Simulation summary

Zn₂Pt₂O₇ in Fd3̄m, #227 | DFT (r2SCAN) | unscreened plasma energy of free electrons: 1.97 eV | sunlight absorbed by an opaque piece: 74 % | daylight through a 10 nm film: 82 % | mean interband ε2 from 800 to 2500 nm: 7.7
Y₆SnSe₅ in C2/m, #12 | r2SCAN+rVV10 | unscreened plasma energy of free electrons: 4.33 eV | least unscreened plasma energy over polarisations: 4.23 eV | lowest plasmon: 15.65 eV | sunlight absorbed by an opaque piece: 49 % | daylight through a 10 nm film: 55 % | width of hyperbolic range: 0.00 eV
LaCoRuB₂ in I4̄m2, #119 | DFT (r2SCAN) | unscreened plasma energy of free electrons: 2.80 eV | least unscreened plasma energy over polarisations: 2.69 eV | lowest plasmon: 13.44 eV | sunlight absorbed by an opaque piece: 53 % | daylight through a 10 nm film: 28 % | width of hyperbolic range: 0.00 eV
HfTiNb in C2/m, #12 | DFT (r2SCAN) | unscreened plasma energy of free electrons: 3.99 eV | least unscreened plasma energy over polarisations: 3.10 eV | lowest plasmon: 13.05 eV | plasmonic quality −ε1/ε2 at 633 nm: 0.23 | sunlight absorbed by an opaque piece: 37 % | daylight through a 10 nm film: 24 %
Ag₅Ge₂O₆ in P3̄1m, #162 | DFT (r2SCAN) | unscreened plasma energy of free electrons: 2.36 eV | least unscreened plasma energy over polarisations: 1.21 eV | interband onset: 0.95 eV | sunlight absorbed by an opaque piece: 72 % | daylight through a 10 nm film: 73 % | width of hyperbolic range: 0.37 eV
Zr₂NiGeSi in C2/m, #12 | DFT (r2SCAN) | unscreened plasma energy of free electrons: 2.88 eV | least unscreened plasma energy over polarisations: 2.63 eV | lowest plasmon: 18.04 eV | sunlight absorbed by an opaque piece: 49 % | daylight through a 10 nm film: 25 % | width of hyperbolic range: 0.00 eV
CaCoAgGe in P4/nmm, #129 | DFT (r2SCAN) | unscreened plasma energy of free electrons: 4.20 eV | least unscreened plasma energy over polarisations: 3.44 eV | lowest plasmon: 12.68 eV | plasmonic quality −ε1/ε2 at 633 nm: 0.43 | sunlight absorbed by an opaque piece: 44 % | daylight through a 10 nm film: 42 %
MnInCr₄S₈ in F4̄3m, #216 | DFT (r2SCAN) | unscreened plasma energy of free electrons: 2.02 eV | lowest plasmon: 19.94 eV | sunlight absorbed by an opaque piece: 74 % | daylight through a 10 nm film: 62 % | mean interband ε2 from 800 to 2500 nm: 2.2